{"compound": "hexagonal tantalum(III) nitride", "space_group": "P6̄m2, hexagonal", "system": "(101̄0) cleavage through a layer of substitutional Si on N sites, WC-type structure, 2.95 Si per nm² or 1 per 4 primitive surface cells, neutral cell, cleaved between planes 1.70 Å apart, N-terminated on one side and Ta-terminated on the other", "method": "r2SCAN+rVV10 on r2SCAN geometries", "remark": "not checked against measurements; r2SCAN probably overstates the clean faces' magnetism; the guest affects this cut only indirectly", "change in rigid work of separation per Si atom relative to the pure crystal [eV]": -1.58, "peak cohesive stress in unrelaxed cleavage, approximated by the stress at r2SCAN's peak-stress opening [GPa]": 56.3, "relative change in peak traction compared with the pure crystal, estimated at the r2SCAN peak opening [%]": -13.4}
{"compound": "hexagonal vanadium(III) nitride", "space_group": "P6̄m2, hexagonal", "system": "Cl at a vacancy trap on the N sublattice", "method": "DFT-r2SCAN", "remark": "not checked against measurements; the lowest interstitial has a host atom off its site, which may take a high barrier to reach; in the undisturbed crystal it would dissolve less, bind to vacancies much more strongly and perhaps move faster; the small cell strains the interstitial, raising its energy", "log10 of the vacancy concentration per host atom required to trap 50% of the Cl at 100 °C": -110.7, "log10 of the vacancy concentration per host atom required to trap 50% of the Cl at 400 °C": -61.1, "log10 of the vacancy concentration per host atom required to trap 50% of the Cl at 800 °C": -38.1}